{"compound": "Rb₃Cu₈S₆ (rubidium copper sulfide)", "space_group": "C2/m, #12", "method": "r2SCAN", "ρλ product along the least favorable axis [×10⁻¹⁶ Ω m²]": 410}
{"compound": "La4ZnSn3", "space_group": "Pmm2", "method": "r2SCAN", "ρλ product along the least favorable axis [×10⁻¹⁶ Ω m²]": 467}
{"compound": "GdRuGe (gadolinium ruthenium germanide)", "space_group": "Pnma, #62", "method": "r2SCAN", "ρλ product along the least favorable axis [×10⁻¹⁶ Ω m²]": 46.0, "current spin polarization [%]": -18}
{"compound": "Sc₃Rh₅Si₂ (scandium rhodium silicide)", "space_group": "P4/mbm, #127", "method": "r2SCAN", "ρλ product along the least favorable axis [×10⁻¹⁶ Ω m²]": 206}
{"compound": "Ti₄TaMn₅ intermetallic", "space_group": "P4/mmm, #123", "method": "r2SCAN", "ρλ product along the least favorable axis [×10⁻¹⁶ Ω m²]": 27.2, "current spin polarization [%]": -39}
{"compound": "Chevrel phase LiMo₆Se₈", "space_group": "R3̄, #148", "method": "r2SCAN", "ρλ product along the least favorable axis [×10⁻¹⁶ Ω m²]": 47.4}
{"compound": "MoFe₂Ni intermetallic", "space_group": "I4̄m2, #119", "method": "r2SCAN", "ρλ product along the least favorable axis [×10⁻¹⁶ Ω m²]": 17.6, "current spin polarization [%]": -20}
{"compound": "Au₆ZnGa intermetallic", "space_group": "P1̄, #2", "method": "r2SCAN", "ρλ product along the least favorable axis [×10⁻¹⁶ Ω m²]": 13.8}
{"compound": "Y₆SnS₄ (yttrium tin sulfide)", "space_group": "Cmcm, #63", "method": "r2SCAN", "ρλ product along the least favorable axis [×10⁻¹⁶ Ω m²]": 63.9}
{"compound": "Sr8Pd2Pt", "space_group": "C2/m", "method": "r2SCAN", "ρλ product along the least favorable axis [×10⁻¹⁶ Ω m²]": 54.0}
{"compound": "La₂Rh₃Al₅ intermetallic", "space_group": "Ibam, #72", "method": "r2SCAN", "ρλ product along the least favorable axis [×10⁻¹⁶ Ω m²]": 36.3}
{"compound": "Ti₂NiAl intermetallic", "space_group": "P4/mmm, #123", "method": "r2SCAN", "ρλ product along the least favorable axis [×10⁻¹⁶ Ω m²]": 30.3, "current spin polarization [%]": 20}